{"formula": "wurtzite aluminum phosphide", "case": "(10-10)-oriented surface, 10.1 Å thick", "xc": "hybrid DFT (HSE06)", "remark": "doubtful: the step to a band edge, which was taken from another method's bands, may not hold here", "computed band gap [eV]": 2.57, "observed": "bulk AlP (F-43m): band gap = 2.5 eV (300 K)"}
{"formula": "tin dioxide (SnO2)", "sg": "P3_221, no. 154", "case": "(0001)-oriented surface, 10.6 Å thick", "xc": "DFT (r2SCAN)", "electron affinity (EA) [eV]": 5.62, "observed": "SnO2 (P42/mnm): electron affinity = 4.45 eV"}